hexagonal CaLaGdCu6 (space group P6/mmm); PET-OMat-S (machine-learned potential); ΔHf: -0.2 eV/atom